Relaxed structures from a DFT study of Rh on Al's site in InAlP2 (P-4m2)

They can include metastable forms and reference structures, such as a clean host or a free molecule. Learned potentials proposed many of the starting structures, and made any amorphous part.

A periodic cell (Al11In12P24Rh), relaxed in r2SCAN:
48
Lattice="-4.0164 -8.0328 -5.6938 4.0164 -8.0328 5.6938 -8.0328 4.0164 5.6938" pbc="T T T"
In -4.037 -7.996 -5.648
Al -6.167 -6.018 -2.814
P -2.014 -7.878 -1.691
P -2.022 -4.175 -1.696
P -6.053 -8.048 -1.562
P -2.01 -12.029 -1.542
P -6.072 -3.996 -1.541
In -3.998 -8 -0.07
In -4.001 -4.066 -0.066
In -0.016 -12.072 0.045
In -4.028 -12.038 0.004
In -8.017 -8.037 0.042
In -8.026 -3.976 0.086
P -4.024 -10.008 1.524
P -0.041 -10.008 1.521
P -4.011 -6.036 1.542
P -0.001 -6.027 1.539
P -3.932 -2.041 1.495
P 0.01 -2.039 1.511
P -7.993 -6.027 1.584
P -0.127 -14.045 1.691
P -7.924 -2.001 1.727
Rh -10.051 -2.011 2.601
Al 1.974 -10.065 2.807
Al -2.035 -10.032 2.841
Al -10.03 -5.999 2.804
Al -2.01 -6.034 2.844
Al 1.998 -6.025 2.839
Al -1.973 -2.021 2.833
Al -6.009 -10.025 2.877
Al -5.989 -6.041 2.884
Al -5.87 -2.02 2.863
P 1.998 -8.048 4.149
P -2.008 -4.022 4.134
P -6.019 -12.019 4.202
P -6.011 -8.043 4.207
P -2.031 -8.041 4.154
P -5.975 -4.024 4.156
P -5.98 -0.006 4.153
In -8.053 -3.98 5.616
In -8.057 -0.039 5.614
In -0.014 -8.03 5.697
In -3.99 -4.016 5.726
In -4 -8.054 5.774
P -0.085 -6.013 7.241
P -4.024 -6.013 7.282
P -4.005 -2.009 7.284
Al -2.036 -6.007 8.597

A periodic cell (Al11In12P24Rh, atomic moments summing to 1.3 μB), relaxed in r2SCAN:
48
Lattice="-4.0164 -8.0328 -5.6938 4.0164 -8.0328 5.6938 -8.0328 4.0164 5.6938" pbc="T T T"
In -4.01 -8.006 -5.65
Al -6.069 -6.018 -2.821
Rh -2.013 -6.022 -2.846
P -2.024 -8.032 -1.673
P -2.027 -4.009 -1.669
P -6.042 -8.047 -1.568
P -2.004 -12.068 -1.537
P -6.058 -4.003 -1.54
In -4.006 -8.034 -0.052
In 0.005 -12.055 0.039
In -8.022 -8.044 0.015
In -4.007 -4.024 -0.045
In -8.033 -3.999 0.068
P -4.018 -10.03 1.538
P -0.023 -10.006 1.538
P -4.006 -6.033 1.517
P -0.011 -6.028 1.517
P -3.996 -2.018 1.526
P -0.005 -2.035 1.529
P -8.012 -6.045 1.566
P 0 -14.043 1.657
P -8.042 -2.005 1.665
Al -2.022 -10.033 2.849
Al -10.04 -6.075 2.816
Al -2.012 -6.037 2.832
Al -2 -2.02 2.834
Al -6.014 -10.032 2.867
Al -5.998 -6.043 2.851
Al -5.976 -2.017 2.859
P -5.997 -4.03 4.136
P -2.007 -4.027 4.125
P -6.001 -0.002 4.141
P -6.014 -12.03 4.181
P -6.013 -8.037 4.177
P -2.028 -8.036 4.155
P 2.011 -8.006 4.161
In -8.055 -4.008 5.624
In -8.059 -0.009 5.627
In -0.009 -8.023 5.696
In -3.998 -4.011 5.7
In -0.008 -4.015 5.693
In -4.016 -8.04 5.757
P -4.008 -6.001 7.265
P -0.023 -6.015 7.251
P -4.009 -2.011 7.264
Al -6.037 -5.968 8.515
Al -6.037 -2.008 8.522
Al -2.011 -6.008 8.575

A periodic cell (Al11In12P24Rh, charge +2), relaxed in r2SCAN:
48
Lattice="-4.0164 -8.0328 -5.6938 4.0164 -8.0328 5.6938 -8.0328 4.0164 5.6938" pbc="T T T"
Rh -2.014 -6.013 -2.853
Al -6.031 -6.008 -2.803
P -2.011 -12.03 -1.553
P -6.039 -8.035 -1.576
P -2.037 -7.946 -1.644
P -2.018 -4.073 -1.649
P -6.026 -3.985 -1.551
In -8.03 -8.033 0.007
In -4.059 -8.012 -0.004
In -8.046 -4.029 0.001
In -4.041 -4.027 0.01
P -3.999 -10.025 1.528
P -0.019 -10.015 1.534
P -4.011 -6.022 1.541
P -4.041 -2.005 1.531
P -0.039 -2.004 1.528
P 0.081 -14.032 1.606
P -8.026 -6.017 1.55
P -0.013 -6.016 1.551
P -8.127 -1.991 1.621
Al -6.01 -10.019 2.827
Al -2.017 -10.016 2.844
Al -10.054 -6.036 2.773
Al -6.017 -6.021 2.84
Al -2.036 -2.015 2.843
Al -2.021 -6.024 2.857
Al -6.017 -2.008 2.888
P -6.002 -12.027 4.126
P -6.016 -8.025 4.133
P 2.013 -8.025 4.146
P -6.026 -4.021 4.132
P -2.015 -4.013 4.128
P -6.014 0.015 4.128
P -2.009 -8.035 4.155
In -8.015 -7.986 5.663
In -4.031 -7.984 5.687
In 0.003 -8.019 5.695
In -8.023 -3.978 5.669
In -4.008 -3.992 5.687
In -0.01 -4.002 5.682
In -8.013 -0.013 5.673
P -3.983 -6.001 7.245
P 0.037 -6.006 7.23
P -4.012 -1.997 7.25
Al -6.013 -5.983 8.467
Al -1.971 -6.01 8.537
Al -6.022 -1.997 8.514
In -3.983 -4.029 11.356

A periodic cell (Al11In12P24Rh, charge +4), relaxed in r2SCAN:
48
Lattice="-4.0164 -8.0328 -5.6938 4.0164 -8.0328 5.6938 -8.0328 4.0164 5.6938" pbc="T T T"
Al -6.035 -6.026 -2.781
Rh -2.019 -6.024 -2.831
P -2.031 -7.966 -1.647
P -2.018 -4.076 -1.642
P -2.018 -12.053 -1.54
P -6.034 -8.049 -1.546
P -6.011 -3.991 -1.528
In -4.055 -8.016 0.008
In -8.05 -4.062 -0.033
In -4.034 -4.048 0.026
P -3.982 -10.041 1.542
P -0.005 -10.039 1.549
P -4.026 -2.01 1.546
P -8.043 -6.022 1.562
P -4.02 -6.036 1.575
P -0.019 -6.029 1.574
P -0.039 -2.01 1.558
P 0.089 -14.043 1.661
P -8.151 -1.998 1.679
Al -6.004 -10.02 2.816
Al -1.998 -10.033 2.845
Al -10.064 -6.062 2.798
Al -6.031 -6.034 2.843
Al 2.001 -6.028 2.844
Al -2.025 -6.031 2.866
Al -5.997 -2.014 2.899
Al -2.033 -2.024 2.856
P -6.002 -12.023 4.115
P -6.025 -8.039 4.128
P -6.041 -4.035 4.133
P -6.022 0.019 4.12
P -1.996 -8.054 4.173
P 2.013 -8.034 4.158
P -2.017 -4.024 4.155
In -4.033 -7.975 5.645
In -8.021 -7.997 5.652
In 0.014 -8.024 5.696
In -8.023 -3.99 5.684
In -4.023 -3.997 5.668
In -0.008 -4.013 5.68
In -8.011 -0.02 5.683
In -4.028 -0.021 5.683
P 0.053 -6.014 7.248
P -3.986 -6.021 7.263
P -4.02 -2.01 7.264
Al -6.016 -5.988 8.492
Al -1.958 -6.006 8.534
In -3.985 -4.049 11.346

A periodic cell (Al11In12P24Rh, charge -2), relaxed in r2SCAN:
48
Lattice="-4.0164 -8.0328 -5.6938 4.0164 -8.0328 5.6938 -8.0328 4.0164 5.6938" pbc="T T T"
In -4.027 -7.93 -5.57
Al -6.101 -5.994 -2.868
Rh -2.01 -6.013 -2.822
P -2.006 -8.071 -1.763
P -2.035 -3.954 -1.759
P -6.042 -8.034 -1.595
P -6.091 -3.99 -1.55
P -1.993 -12.09 -1.541
In -3.946 -8.033 -0.141
In -3.969 -3.998 -0.133
In -4.021 -12.034 -0.01
In -8.009 -8.036 -0.007
In -0.001 -12.092 0.104
In -8.019 -3.942 0.129
P -4.041 -10.007 1.527
P -0.033 -9.975 1.529
P -3.995 -6.024 1.461
P -0.013 -6.019 1.459
P -3.954 -2.01 1.497
P 0.03 -2.043 1.507
P -7.992 -6.056 1.562
P -0.023 -14.019 1.742
P -8.015 -2.004 1.744
Al -2.036 -10.021 2.837
Al -10.024 -6.104 2.837
Al -5.971 -6.05 2.839
Al -2.006 -6.029 2.786
Al 1.98 -6.016 2.81
Al -5.941 -2.008 2.804
Al -1.966 -2.003 2.799
Al -6.019 -10.028 2.889
Al 1.968 -9.934 2.851
P -2.051 -8.011 4.14
P -5.97 -4.024 4.116
P -1.997 -4.016 4.097
P -5.996 0.003 4.13
P -6.028 -12.012 4.226
P -6.007 -8.033 4.205
P 2.015 -7.959 4.166
In -8.091 -4.021 5.548
In -8.117 0.019 5.546
In -0.024 -8.002 5.68
In -3.986 -4.017 5.688
In -4.008 -8.088 5.829
P -0.084 -5.996 7.248
P -4.035 -5.98 7.273
P -4.006 -2.005 7.254
Al -2.048 -5.981 8.597

A periodic cell (Al11In12P24Rh, charge -2, atomic moments summing to 1.3 μB), relaxed in r2SCAN:
48
Lattice="-4.0164 -8.0328 -5.6938 4.0164 -8.0328 5.6938 -8.0328 4.0164 5.6938" pbc="T T T"
Al -6.089 -6.024 -2.869
Al -2.002 -9.99 -2.822
P -2.004 -7.92 -1.657
P -2.009 -4.124 -1.661
P -2.019 -12.037 -1.563
P -6.039 -4.024 -1.559
P -6.031 -8.029 -1.546
In -3.947 -8.029 -0.058
In -0.06 -8.036 -0.058
In -3.955 -4.022 -0.067
In -0.064 -4 -0.061
In -0.034 -12.095 0.049
In -4.016 -12.047 0.007
In -8.021 -8.023 0.028
In -0.037 -16.01 0.053
In -7.997 -3.964 0.066
P -0.019 -10.031 1.539
P -4.009 -6.025 1.537
P -0.003 -6.017 1.523
P -3.954 -2.018 1.537
P 0.022 -2.009 1.544
P -0.087 -14.052 1.616
P -4.035 -10.031 1.555
P -8.009 -6.023 1.582
P -7.948 -2.009 1.638
Rh -10.046 -2.009 2.646
Al -2.016 -10.053 2.842
Al -2 -6.027 2.826
Al 1.982 -6.024 2.842
Al -5.947 -2.01 2.83
Al -1.971 -1.996 2.843
Al 1.975 -10.086 2.871
Al -6.021 -10.043 2.89
Al -5.995 -6.036 2.871
P -2.015 -8.033 4.129
P 1.993 -8.039 4.129
P -2.008 -4.016 4.138
P -6.027 -12.039 4.2
P -6.022 -8.041 4.192
P -5.999 -4.018 4.153
P -6.005 -0.005 4.159
In -0.007 -8.034 5.693
In -4.01 -4.027 5.718
In -3.992 -8.086 5.76
P -4.037 -6.026 7.273
P -0.077 -6.021 7.252
P -4.013 -2.009 7.274
Al -2.047 -6.013 8.587

A periodic cell (Al11In12P24Rh, charge -4), relaxed in r2SCAN:
48
Lattice="-4.0164 -8.0328 -5.6938 4.0164 -8.0328 5.6938 -8.0328 4.0164 5.6938" pbc="T T T"
Al -5.966 -6.02 -2.928
Al -2.012 -9.977 -2.778
P -2.041 -12.05 -1.594
P -1.98 -7.944 -1.64
P -1.988 -4.085 -1.639
P -5.988 -4.045 -1.575
P -5.999 -8.007 -1.537
In -3.906 -3.971 -0.058
In -0.056 -12.158 0.047
In -0.093 -8.08 -0.024
In -8.025 -8.008 -0.005
In -3.893 -8.048 -0.049
In -7.969 -3.932 0.038
In -0.091 -3.932 -0.037
In -0.054 -15.956 0.057
P 0.01 -10.085 1.548
P -4.008 -6.014 1.529
P -0.013 -6.001 1.502
P 0.085 -14.054 1.638
P -4.034 -10.057 1.583
P -8.033 -6.016 1.566
P -8.097 -2.031 1.642
P -3.996 -1.981 1.585
P 0.023 -1.952 1.575
Al -1.984 -10.078 2.838
Al -6.012 -6.038 2.848
Al -1.995 -6.027 2.806
Al 1.959 -6.023 2.829
Rh -10.031 -2 2.836
Al -6.06 -2.002 2.79
Al -6.03 -10.064 2.889
Al 1.98 -10.096 2.908
Al -1.977 -1.97 2.853
P -2.005 -8.031 4.096
P 1.98 -8.027 4.1
P -6.039 -4.017 4.138
P -2.017 -4.014 4.137
P -6.038 -12.057 4.186
P -6.035 -8.047 4.165
P -6.037 -0.001 4.151
In -3.994 -8.15 5.749
In -0.009 -8.037 5.684
In -4.042 -4.041 5.697
In 0.001 -4.021 5.7
P -4.044 -6.046 7.251
P -0.037 -6.028 7.255
P -4.026 -2.009 7.252
Al -2.043 -6.017 8.56

A periodic cell (Al11In12P24Rh, charge -3, atomic moments summing to 0.7 μB), relaxed in r2SCAN:
48
Lattice="-4.0164 -8.0328 -5.6938 4.0164 -8.0328 5.6938 -8.0328 4.0164 5.6938" pbc="T T T"
Al -6.046 -6.001 -2.914
Al -2.009 -10.04 -2.817
P -2.004 -8.007 -1.694
P -2.023 -4.016 -1.703
P -2.022 -12.064 -1.575
P -6.029 -8.014 -1.578
P -6.053 -4.011 -1.577
In -0.077 -8.05 -0.097
In -3.934 -8.037 -0.103
In -3.951 -3.982 -0.108
In -0.096 -3.961 -0.104
In -8.022 -8.009 -0.012
In -0.04 -15.956 0.089
In -0.036 -12.106 0.068
In -8.001 -3.933 0.076
P -4.049 -10.023 1.547
P -0.019 -10.013 1.535
P -4.01 -6.015 1.487
P -0.017 -6.003 1.471
P -3.98 -1.993 1.527
P 0.022 -1.998 1.535
P -8.018 -6.025 1.561
P 0.013 -14.023 1.67
P -8.047 -2.003 1.666
Al -2.022 -10.04 2.827
Al -5.996 -6.037 2.838
Al -2.006 -6.019 2.784
Al 1.965 -6.012 2.81
Rh -10.039 -1.999 2.826
Al -6.003 -1.994 2.783
Al -1.979 -1.981 2.815
Al -6.034 -10.037 2.883
Al 1.966 -10.009 2.881
P -2.034 -8.011 4.107
P 1.995 -7.983 4.129
P -6.007 -4.01 4.117
P -2.011 -4.008 4.107
P -6.021 0.008 4.135
P -6.044 -12.025 4.201
P -6.026 -8.031 4.18
In -0.022 -8.01 5.674
In -4.017 -4.021 5.684
In -0.008 -4.004 5.684
In -4.002 -8.098 5.78
P -0.073 -6.003 7.245
P -4.022 -1.999 7.242
P -4.048 -6.001 7.26
Al -2.055 -5.99 8.575

A periodic cell (Al11In12P24Rh, charge -1, atomic moments summing to 0.7 μB), relaxed in r2SCAN:
48
Lattice="-4.0164 -8.0328 -5.6938 4.0164 -8.0328 5.6938 -8.0328 4.0164 5.6938" pbc="T T T"
In -4.042 -7.984 -5.611
Al -6.152 -6.023 -2.825
P -2.012 -7.963 -1.715
P -2.029 -4.103 -1.72
P -6.049 -8.054 -1.562
P -2.008 -12.064 -1.539
P -6.076 -4.009 -1.537
In -3.968 -8.029 -0.091
In -3.979 -4.053 -0.088
In -8.011 -8.044 0.04
In -0.02 -12.086 0.073
In -8.017 -3.98 0.111
P -4.033 -10.021 1.535
P -0.036 -10.005 1.534
P -4.003 -6.044 1.519
P -0.006 -6.034 1.511
P -3.936 -2.041 1.504
P 0.02 -2.05 1.52
P -7.992 -6.049 1.592
P -0.118 -14.044 1.696
P -7.922 -2.011 1.715
Rh -10.043 -2.016 2.63
Al -2.034 -10.042 2.846
Al 1.97 -10.037 2.845
Al -10.03 -6.039 2.841
Al -2.005 -6.041 2.827
Al 1.988 -6.033 2.837
Al -1.968 -2.023 2.828
Al -6.013 -10.037 2.895
Al -5.978 -6.054 2.878
Al -5.885 -2.025 2.856
P -2.005 -4.03 4.13
P -6.022 -12.028 4.224
P -6.01 -8.048 4.218
P -2.034 -8.04 4.152
P 2.002 -8.025 4.159
P -5.972 -4.034 4.154
P -5.984 -0.013 4.161
In -8.078 -4.012 5.596
In -8.092 -0.023 5.594
In -0.015 -8.031 5.698
In -3.988 -4.028 5.725
In -0.008 -4.017 5.7
In -3.995 -8.071 5.8
P -4.029 -6.01 7.292
P -0.092 -6.02 7.253
P -4.005 -2.018 7.284
Al -2.044 -6.009 8.61

A periodic cell (Al11In12P24Rh, charge -1, atomic moments summing to 2 μB), relaxed in r2SCAN:
48
Lattice="-4.0164 -8.0328 -5.6938 4.0164 -8.0328 5.6938 -8.0328 4.0164 5.6938" pbc="T T T"
Al -6.005 -6.031 -2.859
Al -2.012 -10.03 -2.836
Rh -2.006 -6.031 -2.844
P -2.015 -12.054 -1.558
P -2.011 -8.011 -1.582
P -6.018 -4.029 -1.553
P -2.008 -4.048 -1.582
P -6.025 -8.037 -1.546
In -0.006 -16.04 0.019
In -0.01 -12.082 0.016
In -8.031 -8.033 0.007
In -3.987 -8.045 -0.012
In -0.031 -8.049 -0.016
In -8.015 -3.999 0.02
In -3.986 -4.012 -0.013
In -0.028 -4.001 -0.015
P -4.013 -6.03 1.546
P -0.006 -6.026 1.538
P 0.031 -14.059 1.582
P -0.001 -10.051 1.55
P -4.019 -10.05 1.562
P -8.031 -6.029 1.561
P -8.062 -2.018 1.583
P -4.018 -2.009 1.561
P -0.004 -2.003 1.558
Al -2.001 -10.058 2.849
Al -2.007 -6.034 2.841
Al 1.992 -6.03 2.84
Al -6.042 -2.015 2.839
Al 2.004 -10.063 2.858
Al -6.025 -10.049 2.863
Al -6.019 -6.035 2.851
Al -2.006 -2.005 2.852
P -2.007 -8.043 4.136
P 2.006 -8.038 4.135
P -6.027 -4.025 4.143
P -2.011 -4.023 4.14
P -6.024 -0.009 4.149
P -6.023 -12.056 4.156
P -6.023 -8.041 4.153
In -4.01 -8.067 5.718
In 0.002 -8.039 5.695
In -4.022 -4.027 5.698
In 0 -4.024 5.699
P -4.015 -6.03 7.252
P -0.005 -6.03 7.252
P -4.019 -2.015 7.253
Al -2.011 -6.03 8.556

A periodic cell (Al11In12P24Rh, charge +1, atomic moments summing to 0.6 μB), relaxed in r2SCAN:
48
Lattice="-4.0164 -8.0328 -5.6938 4.0164 -8.0328 5.6938 -8.0328 4.0164 5.6938" pbc="T T T"
Al -6.094 -6.014 -2.812
P -2.035 -7.911 -1.657
P -2.018 -4.112 -1.662
P -2.012 -12.024 -1.55
P -6.049 -8.04 -1.57
P -6.045 -3.99 -1.552
In -8.029 -8.026 0.019
In -4.037 -8.005 -0.033
In -8.036 -3.999 0.033
In -4.021 -4.04 -0.029
P -4.013 -10.015 1.524
P -0.027 -10.007 1.524
P -4.012 -6.024 1.539
P -0.007 -6.017 1.54
P -3.987 -2.015 1.508
P -0.012 -2.019 1.518
P -0.027 -14.04 1.637
P -8.012 -6.014 1.562
P -8.015 -1.983 1.648
Rh -10.045 -1.999 2.733
Al -6.012 -10.017 2.846
Al -2.024 -10.023 2.838
Al -10.042 -6.011 2.788
Al -2.015 -6.022 2.846
Al -2.005 -2.013 2.832
Al -6.006 -6.022 2.857
Al -5.949 -2.004 2.864
P -2.015 -8.033 4.144
P 2.007 -8.033 4.14
P -6.004 -4.012 4.136
P -2.012 -4.011 4.126
P -5.999 0.011 4.133
P -6.011 -12.017 4.158
P -6.015 -8.028 4.162
In -8.038 -3.975 5.639
In -8.029 -0.02 5.643
In -8.025 -12.039 5.693
In -8.03 -8.015 5.696
In -4.012 -8.001 5.714
In -0.004 -8.018 5.689
In -4.001 -3.995 5.697
In -0.013 -4.002 5.687
P -0.02 -6.007 7.233
P -4.003 -5.997 7.255
P -4.011 -1.996 7.259
Al -6.031 -6.012 8.479
Al -6.028 -1.997 8.519
Al -2.003 -6.001 8.56

A periodic cell (Al11In12P24Rh, charge +3, atomic moments summing to 0.6 μB), relaxed in r2SCAN:
48
Lattice="-4.0164 -8.0328 -5.6938 4.0164 -8.0328 5.6938 -8.0328 4.0164 5.6938" pbc="T T T"
Al -6.039 -6.015 -2.791
Rh -2.022 -6.018 -2.843
P -6.038 -8.042 -1.563
P -2.033 -7.958 -1.645
P -2.015 -4.073 -1.645
P -2.016 -12.044 -1.546
P -6.018 -3.986 -1.539
In -4.058 -8.013 0
In -8.049 -4.042 -0.019
In -4.036 -4.037 0.017
P -3.989 -10.032 1.531
P -0.012 -10.028 1.542
P -4.035 -2.006 1.536
P -0.039 -2.007 1.545
P 0.081 -14.037 1.635
P -8.032 -6.018 1.557
P -4.014 -6.029 1.553
P -0.017 -6.024 1.562
P -8.141 -1.992 1.653
Al -6.004 -10.02 2.818
Al -2.009 -10.024 2.844
Al -10.058 -6.05 2.787
Al -6.019 -6.027 2.84
Al -2.037 -2.019 2.848
Al -2.024 -6.027 2.86
Al -6.005 -2.011 2.895
P -6.004 -12.024 4.119
P -6.019 -8.033 4.127
P -6.033 -4.029 4.131
P -2.014 -4.018 4.137
P -6.018 0.018 4.122
P -2.002 -8.044 4.161
P 2.012 -8.028 4.153
In -8.017 -7.988 5.654
In -4.03 -7.978 5.66
In 0.006 -8.021 5.696
In -8.021 -3.986 5.676
In -4.013 -3.997 5.671
In -0.01 -4.007 5.681
In -8.009 -0.017 5.68
In -4.021 -0.009 5.688
P 0.043 -6.009 7.235
P -3.985 -6.011 7.255
P -4.015 -2.006 7.255
Al -6.016 -5.984 8.481
Al -1.962 -6.008 8.535
Al -6.027 -2.005 8.524
In -3.984 -4.043 11.349

A periodic cell (Al11In12P24Rh, charge -3, atomic moments summing to 0.7 μB), relaxed in r2SCAN with forces of up to 0.15 eV/Å left:
48
Lattice="-4.0164 -8.0328 -5.6938 4.0164 -8.0328 5.6938 -8.0328 4.0164 5.6938" pbc="T T T"
Al -6.014 -6.033 -2.901
Al -2.021 -9.967 -2.795
P -1.985 -4.165 -1.673
P -2.047 -12.042 -1.599
P -2 -7.938 -1.581
P -6.01 -4.047 -1.559
P -6.012 -8.025 -1.537
In -3.915 -4.027 -0.065
In -0.039 -15.984 0.049
In -0.057 -12.126 0.013
In -3.934 -8.068 -0.018
In -0.075 -8.082 -0.009
In -8.031 -8.013 0.008
In -0.077 -3.981 -0.048
In -7.996 -3.939 0.041
P -4.019 -6.033 1.546
P -0.006 -6.019 1.517
P -0.001 -14.03 1.597
P -4.038 -10.074 1.587
P 0.008 -10.091 1.551
P -8.036 -6.009 1.568
P -8.031 -1.985 1.608
P -3.977 -2.02 1.55
P 0.014 -1.985 1.55
Rh -10.044 -2.065 2.733
Al -1.99 -10.082 2.839
Al -1.996 -6.03 2.813
Al 1.968 -6.035 2.834
Al -6.02 -2.013 2.795
Al -1.98 -1.989 2.848
Al -6.036 -10.067 2.881
Al 1.995 -10.132 2.872
Al -6.021 -6.033 2.856
P 1.997 -8.059 4.111
P -1.991 -8.038 4.09
P -6.041 -4.017 4.144
P -2.018 -4.02 4.138
P -6.024 -0.012 4.145
P -6.039 -12.063 4.178
P -6.039 -8.05 4.154
In -3.989 -8.12 5.705
In -0.002 -8.051 5.681
In -4.04 -4.038 5.697
In -0.001 -4.03 5.698
P -4.033 -6.052 7.236
P -0.046 -6.04 7.248
P -4.026 -2.014 7.254
Al -2.042 -6.03 8.556

A periodic cell (Al23In24P48Rh), relaxed in r2SCAN:
96
Lattice="0 8.0328 11.3876 8.0328 -12.0491 0 8.0328 12.0491 0" pbc="T T T"
In 8.022 -12.008 0.031
In 8.024 -8.077 0.044
In 4.027 0.038 0.037
In 4.035 3.979 0.037
P 8.02 -6.034 1.544
P 4.027 -2.003 1.543
P 8.033 -2.013 1.534
P 12.047 -2.014 1.534
P 8.088 2.012 1.52
P 11.99 2.01 1.522
P 4.029 6.016 1.542
P 8.033 6.033 1.541
P 12.045 6.034 1.546
P 8.017 10.048 1.535
P 7.929 -10.048 1.69
P 4.115 2.012 1.681
Rh 2.004 2.013 2.596
Al 10.041 -6.083 2.809
Al 6.013 -6.026 2.85
Al 6.033 -2.006 2.845
Al 10.038 -2.033 2.831
Al 6.032 6.026 2.847
Al 10.036 6.055 2.841
Al 6.013 10.043 2.843
Al 10.036 10.107 2.806
Al 6.14 2.011 2.851
Al 10.038 2.008 2.85
Al 13.934 2.004 2.857
P 2.005 0.178 4.005
P 2.011 3.844 4.007
P 10.042 -4.066 4.125
P 6.028 -4.015 4.141
P 6.058 0 4.137
P 10.043 -0.019 4.138
P 14.028 -0.005 4.142
P 6.05 4.02 4.142
P 10.04 4.034 4.141
P 14.028 4.015 4.141
P 6.02 8.036 4.14
P 10.037 8.092 4.129
In 3.992 0.046 5.609
In 0.027 3.986 5.617
In 3.989 3.987 5.622
In 8.058 12.089 5.617
In 8.039 -4.024 5.689
In 8.047 -0.012 5.707
In 12.038 -0.013 5.708
In 8.04 4.019 5.71
In 12.038 4.017 5.71
In 4.009 8.027 5.689
In 8.032 8.044 5.686
In 12.046 8.044 5.684
P 8.046 -6.051 7.212
P 8.04 -2.02 7.248
P 4.022 2.009 7.223
P 3.999 6.002 7.214
P 8.032 6.035 7.242
P 12.047 6.036 7.241
P 8.036 10.071 7.203
P 12.038 10.079 7.194
P 8.028 14.064 7.222
P 8.04 2 7.254
P 12.038 1.999 7.255
P 4.005 10.029 7.251
Al 6.012 -1.996 8.517
Al 6.024 2.002 8.538
Al 2.004 6.031 8.539
Al 6.006 6.022 8.524
Al 10.038 6.031 8.535
Al 14.069 6.02 8.523
Al 6.03 10.046 8.522
Al 10.037 10.057 8.506
Al 6.024 14.051 8.532
Al 10.039 14.066 8.511
Al 10.038 -2.019 8.563
Al 10.038 1.988 8.568
P 6.025 -0.01 9.845
P 2.009 4.02 9.822
P 6.022 4.017 9.825
P 10.042 4.016 9.83
P 14.059 4.014 9.823
P 6.016 8.041 9.827
P 10.041 8.046 9.809
P 14.061 8.045 9.822
P 6.026 12.04 9.835
P 10.04 12.061 9.807
P 10.043 -0.024 9.878
P 2.011 8.036 9.87
In 4.013 4.022 11.376
In 8.03 4.01 11.375
In 12.053 4.009 11.376
In 8.04 8.031 11.368
In 12.039 8.031 11.37
In 8.046 12.06 11.373
In 12.031 12.061 11.377
In 8.035 16.07 11.372

A periodic cell (Al23In24P48Rh, charge +2), relaxed in r2SCAN:
96
Lattice="0 8.0328 11.3876 8.0328 -12.0491 0 8.0328 12.0491 0" pbc="T T T"
In 8.037 0.002 0
In 12.044 0.003 -0.001
In 8.037 4.019 0.005
In 12.039 4.021 0.011
P 8.027 -6.03 1.545
P 4.024 -2.004 1.544
P 8.03 -2.012 1.541
P 12.052 -2.012 1.541
P 4.028 6.021 1.539
P 8.029 6.029 1.549
P 8.021 10.053 1.538
P 8.139 -10.036 1.604
P 3.891 2.011 1.618
P 8.001 2.012 1.553
P 12.07 2.008 1.554
P 12.049 6.031 1.553
Al 6.019 -6.014 2.845
Al 10.046 -6.012 2.792
Al 6.03 -2.016 2.842
Al 10.039 -2.021 2.826
Al 10.034 2.012 2.845
Al 6.029 6.034 2.846
Al 10.037 6.044 2.837
Al 6.015 10.035 2.842
Al 10.038 10.034 2.791
Rh 1.992 2.012 2.883
Al 6.01 2.011 2.888
Al 14.058 2.011 2.886
P 6.026 -4.014 4.14
P 10.043 -4.039 4.131
P 6.023 -0.007 4.137
P 10.043 -0.01 4.123
P 14.06 -0.006 4.138
P 2.009 0.068 4.083
P 2.014 3.953 4.087
P 6.024 4.026 4.146
P 10.043 4.033 4.136
P 14.063 4.027 4.14
P 6.026 8.035 4.138
P 10.04 8.064 4.141
In 8.035 -4.012 5.679
In 4.038 0.016 5.691
In 8.047 0.008 5.686
In 12.035 0.007 5.688
In 4.042 4 5.704
In 8.045 4.021 5.701
In 12.043 4.017 5.696
In 16.046 3.997 5.696
In 4.017 8.04 5.676
In 8.03 8.033 5.683
In 12.052 8.029 5.683
In 8.008 12.065 5.698
P 8.044 -6.025 7.225
P 8.029 -2.005 7.225
P 8.029 2.007 7.238
P 12.051 2.007 7.239
P 4.007 6.032 7.226
P 8.029 6.036 7.244
P 12.052 6.029 7.241
P 4.021 10.042 7.228
P 8.041 10.039 7.235
P 12.039 10.046 7.225
P 4.013 1.999 7.253
P 8.033 14.055 7.254
Al 6.029 -1.996 8.526
Al 10.04 -2.005 8.506
Al 10.04 2.021 8.524
Al 2.008 6.01 8.526
Al 6.016 6.024 8.538
Al 10.04 6.032 8.536
Al 14.061 6.016 8.533
Al 6.019 10.047 8.53
Al 10.04 10.046 8.541
Al 6.009 14.056 8.548
Al 6.038 2.01 8.552
Al 10.037 14.056 8.555
P 10.041 -0.004 9.813
P 2.011 4.021 9.834
P 6.022 4.021 9.834
P 10.04 4.018 9.827
P 14.062 4.015 9.835
P 2.01 8.04 9.812
P 6.016 8.047 9.846
P 10.042 8.039 9.833
P 14.063 8.048 9.833
P 10.041 12.046 9.838
P 6.023 -0.011 9.854
P 6.021 12.036 9.851
In 8.06 0.026 11.37
In 4.018 4.008 11.378
In 8.035 4.024 11.371
In 12.047 4.027 11.368
In 0.025 8.019 11.365
In 3.99 8.013 11.375
In 3.99 12.07 11.373
In 8.034 16.058 11.377
